BEEF-vdW predicts that Ge3SeTe2 [Pmmn] (uniaxial strain ∥ [100]: -1.2%) has an atomic volume of 28 A^3/atom. SevenNet-l3i5 (machine-learned potential) gives Ag2SbGaSe4 [Fmm2] an atomic volume of 29 A^3/atom. HSE gives the barium tin telluride BaSn2Te3 [P-3m1] (uniaxial strain ∥ [0001]: -1.2%) an atomic volume of 36 A^3/atom. GGA-PBEsol predicts that SnZnAsP [I212121] (uniaxial strain ∥ [100]: +3.6%) has an atomic volume of 24 A^3/atom. r²SCAN predicts that Sr4As2ClBr [Cmmm] (ordered P2/m structure with 62% unlike-atom pairs) has an atomic volume of 31 A^3/atom. PET-OMAD-S (machine-learned potential) gives CdZn2Mg2Se4Te [Cm] (ordered Cm structure with 50% unlike-atom pairs) an atomic volume of 26 A^3/atom. SevenNet-l3i5 (machine-learned potential) gives the cesium nickel platinum selenide Cs4NiPtSe4 [Cm] an atomic volume of 34 A^3/atom. MACE-MPA-0 (machine-learned potential) gives SrHfS3 [Cmcm] an atomic volume of 24 A^3/atom.